DFT results

formula & case & functional & remark & result \\
\hline
AlHF* → AlH* + F* step on Al-terminated D0₂₃-ZrAl₃(110) & - & harmonic transition-state theory on optB88-vdW//rev-vdW-DF2 & the same calculation in rev-vdW-DF2 missed its lab check on barriers & base-10 logarithm of the forward reaction rate constant in s⁻¹ at 200 °C 8.5; base-10 logarithm of the forward reaction rate constant in s⁻¹ at 300 °C 9.3; base-10 logarithm of the forward reaction rate constant in s⁻¹ at 400 °C 9.9; log₁₀(k_−1/s⁻¹), reverse step, per site with θ = 1 for each reacting adsorbate, T = 300 °C 10.6 \\
fcc Cu Σ3(112)[11̄0] symmetric tilt GB with W solute & solute coverage of 1.6 nm⁻² & RPBE & the same calculation in r2SCAN missed its lab check & segregation energy at the most favorable segregation site, referenced to the lowest-energy bulk Cu site (negative means segregation is favorable) -0.15 eV \\
Ga₂O₃ with an amorphous structure & O atom (bonded to 3 Ga; 3.58 Å from the defect) at interstitial H (charge -1; as H on metal; nearest metals Ga at 1.6 Å, Ga at 2.0 Å, Ga at 3.1 Å, Ga at 3.6 Å and Ga at 3.6 Å) & HSE06 on r2SCAN geometries & such values missed their lab check; a learned potential made the glass; usually not the lowest form at this charge & C_Q(¹⁷O) 5.20 MHz \\
Br/Mo(100) with 7.6 Br atoms nm⁻² adsorbed on the originally clean surface & cell area 0.79 nm² & r2SCAN+rVV10 & r2SCAN+rVV10's magnetism here may be an artefact; this method missed its lab check on level shifts & electron work function 4.61 eV; change in surface work function compared with the surface before modification 0.46 eV \\
step in which adsorbed CH₂CHCC and adsorbed O react to give adsorbed CHCHCC and adsorbed OH on Rh(100) & - & RPBE//rev-vdW-DF2 & - & activation energy Ea (reference: reactants adsorbed separately) 1.25 eV \\
diffusion of subsurface H toward the Al-terminated Al₃Ta(110) surface & without tunnelling corrections, from the most favourable site 2.15–5 Å deep to the most favourable one in the first 2.15 Å below the surface, 1.4 H atoms/nm² & rev-vdW-DF2 + harmonic transition-state theory & not checked against measurements & decadic logarithm of the 200 °C rate coefficient in s⁻¹ 9.3; decadic logarithm of the 300 °C rate coefficient in s⁻¹ 9.9; decadic logarithm of the 400 °C rate coefficient in s⁻¹ 10.4 \\
non-crystalline In-Zn oxide of metal composition In:Zn = 1:3 & Zn atom (bonded to 4 O; 3.56 Å from the defect) at an O vacancy holding two H (charge +2; as one H on metal and a hydroxyl; the missing O was bonded to 1 In and 3 Zn; nearest metals In at 1.9 Å, Zn at 2.2 Å, Zn at 2.2 Å, Zn at 2.3 Å and In at 3.3 Å) & LAK on r2SCAN geometries & such values missed their lab check; a learned potential made the glass & ⁶⁷Zn quadrupole coupling constant (C_Q) 13.0 MHz \\
single interstitial Re atom in a-Ni₅₀Ta₅₀ & initially placed in the largest voids and relaxed, averaged over sites & RPBE on r2SCAN geometries & not checked against measurements; a learned potential made the glass & E_sol (ref. bulk Re) 0.50 eV; E_sol(TS) of the lowest-barrier hop, ref. bulk Re 1.78 eV \\
CF2 adsorbed on bare amorphous Al2O3 & coverage 0.90 per nm², intact & r2SCAN+rVV10 & one small patch, and a learned potential made the glass; at best metastable, as a reacted form is lower in r2SCAN+rVV10 & net atoms-in-molecules (Bader) charge on the adsorbate -0.29 e; ΔE_vac on adsorption 0.42 eV \\
wurtzite GaN with 8.33% Ca and 8.33% Ti on the cation sublattice & (0001) layer, -2% biaxial strain, one quasi-random Ga₄₀Ca₄Ti₄N₄₈ structure, lowest polarization-inversion path found with no constraint on the path, 48 formula units & r2SCAN+rVV10 & not checked against measurements & polarisation switching barrier 102.3 meV per formula unit \\
reaction Al(CH3CH(CH2)CH3)(Me-amd)* → Al(Me-amd)* + CH3CH(CH2)CH3* on Al/Cu-terminated θ-CuAl2(101) & Me-amd: N,N'-dimethylacetamidinate & harmonic transition-state theory on rev-vdW-DF2 & this method missed its lab check on barriers & base-10 logarithm of the forward reaction rate constant in s⁻¹ at 200 °C 6.2; base-10 logarithm of the forward reaction rate constant in s⁻¹ at 300 °C 7.4; base-10 logarithm of the forward reaction rate constant in s⁻¹ at 400 °C 8.3; log₁₀(k_−1/s⁻¹), reverse step, per site with θ = 1 for each reacting adsorbate, T = 300 °C 9.3 \\
amorphous In-Ga oxide (In:Ga = 2:1) & O atom (neighbours Ga at 1.84 Å (which has 4 O), Ga at 2.05 Å (5 O), In at 2.21 Å (6 O), In at 2.43 Å (6 O); 2.68 Å from the defect) at an O vacancy (charge 0; the missing O was bonded to 1 In and 2 Ga; nearest metals Ga at 1.5 Å, In at 2.1 Å, Ga at 2.1 Å, In at 3.0 Å and In at 3.5 Å), 1 eV broadening, energy scale calibrated to ZnO's measured peak & r2SCAN with a full core hole & such values missed their lab check; a learned potential made the glass & oxygen K-edge XAS onset (0.25 Mb cross-section threshold) 532.23 eV; center of gravity of the O K-edge absorption from 528 to 548 eV 538.28 eV; energy of the 1st of 2 peaks in the oxygen K-edge X-ray absorption spectrum 534.3 eV; E_peak (O K-edge XAS, 2nd of 2 peaks) 540.8 eV \\